Simulation summary

monoclinic K2TeSOF4 [Cm]
functional: DFT (r2SCAN)
calculated lowest direct band-gap energy E_dir: 2.691 eV

Ga4Se3S [Cm]
functional: HSE06+D3(BJ)
calculated lowest direct band-gap energy E_dir: 1.965 eV

rock-salt ZnO [Fm-3m], +5.4% shear strain between [110] and [001]
functional: hybrid DFT (HSE06)
calculated lowest direct band-gap energy E_dir: 3.636 eV
observed: unstrained ZnO (P63mc): band gap = 3.34 eV

monoclinic magnesium orthotitanate [C2/m]
functional: hybrid DFT (HSE06)
calculated lowest direct band-gap energy E_dir: 4.333 eV